Simulation summary

r2SCAN gives Sc2Co3Pt (space group R-3m) an ε2^inter(0.5 eV) of 40, an ε2^inter(0.75 eV) of 50, an ε2^inter(1 eV) of 54, an ε2^inter(1.25 eV) of 39, an ε2^inter(1.5 eV) of 35 and an ε2^inter(2 eV) of 25.

r2SCAN gives barium germanate (space group P212121, no. 19) a shear modulus G of 26.1 GPa, a tensile modulus of 67.8 GPa, a Poisson's ratio σ of 0.30, a D_calc of 5.02 g cm⁻³, a bulk modulus B of 55.1 GPa and a universal anisotropy index A^U of 0.44. Measurements on BaGeO3 (hexagonal) find a density of 4.73 g/cm³.

r2SCAN+U gives YPu3O8 (space group R-3m, no. 166) a mean atoms-in-molecules (AIM) basin volume for Y of 12.1 Å³, a mean atoms-in-molecules (AIM) basin volume for Pu of 14.8 Å³ and a mean atoms-in-molecules (AIM) basin volume for O of 12.3 Å³.

r2SCAN+U gives TlCr(SO4)2 (space group P-3, no. 147) a mh (∥ ab) of 9.8 mₑ and a m*h,∥c of 46 mₑ.

r2SCAN gives Ba8Fe3N8 (space group C2/m, no. 12) a net spin moment of 0.00 Bohr magnetons per atom.

r2SCAN gives ZnGaAlO4 (space group Imma, no. 74) a C44 of 133 GPa, a C55 of 132 GPa and a C66 of 61.8 GPa.

r2SCAN+rVV10 predicts that MnGeON (space group P4/nmm, no. 129) has a DOS at the Fermi level of 0.011 per eV per atom.

r2SCAN predicts that Na3AgSn2O6 (space group C2/m) has a mean atoms-in-molecules (AIM) basin volume for Na of 8.1 Å³, a mean atoms-in-molecules (AIM) basin volume for Ag of 17.6 Å³, a mean atoms-in-molecules (AIM) basin volume for Sn of 10.3 Å³ and a mean atoms-in-molecules (AIM) basin volume for O of 14.4 Å³.

r2SCAN predicts that CaNi5Ge2 (space group Immm) (remark: metallic, and in good metals electrons carry most of the heat) has a B/G of 2.15, a longitudinal sound velocity of 5.50 km s⁻¹, a transverse acoustic velocity of 2.95 km s⁻¹, a vm of 3.29 km s⁻¹, a θD of 408 K and an amorphous limit of the lattice thermal conductivity of 1.1 W m⁻¹ K⁻¹.

r2SCAN predicts that Li2Mg2PdCuSn2 (space group P-4m2, no. 115) has a width of the energy range where the principal components of Re ε differ in sign of 0.00 eV and a mean imaginary dielectric constant ε₂ due to interband transitions at wavelengths of 800 to 2500 nm of 13.

r2SCAN+rVV10 predicts that BaY2PdSe4 (space group Cmcm, no. 63) has a centroid of the occupied Se 4p PDOS (E_VBM = 0) of -3.43 eV.

r2SCAN shifted to the HSE06 gap predicts that Sr2GaCmO5 (space group Fmmm, no. 69) has a n∞ of 1.96, an optical dielectric constant of 3.85, a n at 589 nm of 2.00, an optical anisotropy Δn in the long-wavelength limit of 0.012, a Δn(589 nm) of 0.014 and a reciprocal dispersive power of 38.

r2SCAN+rVV10 predicts that Rb2NbS3 (space group P-1) has a number of electrons in occupied 4p states per Rb atom of 6.0, a centroid of the occupied Rb 4p PDOS (E_VBM = 0) of -11.27 eV, a number of electrons in occupied 4d states per Nb atom of 4.0, a number of electrons in occupied 3p states per S atom of 4.8 and a centroid of the occupied S 3p PDOS (E_VBM = 0) of -2.90 eV.

r2SCAN predicts that Sc2MnPt3Si4 (space group P-4m2) has a Sc-site Vzz of 1.96 ×10²¹ V/m², an EFG asymmetry parameter η at the Sc site of 0.40, a Sc NQCC (absolute value) of 10.4 MHz, a highest Sc NQR frequency of 2.20 MHz, a Mn-site Vzz of 1.49 ×10²¹ V/m² and an EFG asymmetry parameter η at the Mn site of 0.87.

r2SCAN predicts that Sc3IrAl3Ge2 (space group P-62m, no. 189) has an abs. cross section per particle volume (small sphere in water, 400–700 nm) of 9.8 μm²/μm³ and an abs. cross section per particle volume (small sphere in water, 700–1350 nm) of 3.5 μm²/μm³.

r2SCAN predicts that Sc2Rh3Sn (space group P-3m1, no. 164) has a cell volume per atom of 16.5 Å^3/atom.

r2SCAN+rVV10 gives C17H15BrF3NO3 (space group P21, no. 4) an average Bader charge of C of 0.13 e, an average Bader charge of H of 0.11 e, an average Bader charge of O of -0.71 e, an average Bader charge of N of 0.43 e, an average Bader charge of Br of -0.08 e and an average Bader charge of F of -0.68 e.

r2SCAN predicts that CsCrH3 (space group P63/mmc) has a net spin moment of 0.00 Bohr magnetons per atom.

r2SCAN predicts that PtAsP (space group P213) has a bandgap pressure coefficient αP of 30.8 meV/GPa, a computed ∂Eg/∂(ln V) of -5.26 eV, a computed direct-gap volume deformation potential aV of -3.37 eV and a bulk modulus B of 171 GPa.

r2SCAN predicts that Sc8Zr (space group Fmm2, no. 42) has a μ_0M_s of 0.13 T and a spin polarization ratio at the Fermi level of 38 %.

r2SCAN gives Ca3MoO6 (space group R-3, no. 148) an average Bader charge of Ca of 1.59 e, an average Bader charge of Mo of 2.89 e and an average Bader charge of O of -1.28 e.

r2SCAN gives MnNiPd2 (space group P4/mmm, no. 123) a ħω_p (intraband, unscreened) of 6.14 eV, a solar energy absorption of an opaque layer of 37 %, a T_vis of a 10 nm film of 19 %, a width of the energy range where the principal components of Re ε differ in sign of 0.00 eV and a mean imaginary dielectric constant ε₂ due to interband transitions at wavelengths of 800 to 2500 nm of 27.

r2SCAN gives half-Heusler MgPdSb (space group F-43m, no. 216) a reflectivity (450 nm) of 26 %, a reflectivity (550 nm) of 5 %, a reflectivity (633 nm) of 65 % and a reflectivity (650 nm) of 71 %.

r2SCAN gives IrP3O9 (space group Cc, no. 9) a computed energy band gap of 2.82 eV.

r2SCAN predicts that NbMo (space group Cmmm) has a C44 of 118 GPa, a C55 of 69.0 GPa and a C66 of 37.9 GPa.

r2SCAN+rVV10 gives C5H16CdCl2O9P2 (space group P-1, no. 2) an electron effective mass of 8.30 mₑ.

HSE06 gives Ni11Ge2Se4 (space group P4mm) a largest magnitude of the magnetisation integrated over one Ni-centred atomic sphere of 0.97 Bohr magnetons and a largest magnitude of the magnetisation integrated over one Se-centred atomic sphere of 0.13 Bohr magnetons.

r2SCAN predicts that Y5GaAl4 (space group P4/mmm, no. 123) has an ε2^inter(0.5 eV) of 8.2, an ε2^inter(0.75 eV) of 9.2, an ε2^inter(1 eV) of 16, an ε2^inter(1.25 eV) of 31, an ε2^inter(1.5 eV) of 42 and an ε2^inter(2 eV) of 31.

r2SCAN gives MgHf2P3 (space group P-3m1, no. 164) a ρ × λ (worst axis) of 61.6 ×10⁻¹⁶ Ω m².

r2SCAN gives Au5In4Ga (space group P1, no. 1) a computed band gap including spin-orbit coupling of 0.00 eV.

r2SCAN+U predicts that TlNi3O6 (space group C2/m, no. 12) has a μ_0M_s of 0.30 T.

r2SCAN+rVV10 predicts that K4BrCl3 (space group Cmmm, no. 65) has a mean atoms-in-molecules (AIM) basin volume for K of 21.5 Å³, a mean atoms-in-molecules (AIM) basin volume for Br of 45.6 Å³ and a mean atoms-in-molecules (AIM) basin volume for Cl of 40.0 Å³.